Calculated properties

We ran PBEsol on r2SCAN geometries on the midpoint of the slip by 1/6[11-2] on (111) in a random fcc Al0.917Ag0.083 alloy (without segregation) (remark: not checked against measurements) and found that its GSFE is 163 mJ/m².